Computed values

DFT-PBE predicts that InGa2N3 (indium gallium nitride) (P3m1, #156) (uniaxial strain ∥ [1-100]: +2.4%) has a reciprocal of the direction-averaged inverse hole effective mass of 0.210 m_0.

DFT-PBE predicts that ScYAl2O6 (P-3m1) (at 5 GPa) has a reciprocal of the direction-averaged inverse hole effective mass of 1.182 m_0.

PW91 gives ordered HTa0.5Nb0.5O3 (C2/c, #15) a reciprocal of the direction-averaged inverse hole effective mass of 1.855 m_0.

r2SCAN+rVV10 gives HfSi3O8 (C2, #5) (cell parameters taken from GeSi3O8) (remark: doubtful) a reciprocal of the direction-averaged inverse hole effective mass of 3.073 m_0.